{"formula": "Rb3PoF", "sg": "#221", "xc": "LDA", "volume [Å³/atom]": 31.0}
{"formula": "AgNaIn2Te4", "sg": "I-42m", "xc": "PET-OMat-S+D3(BJ) (machine-learned potential)", "volume [Å³/atom]": 35.3}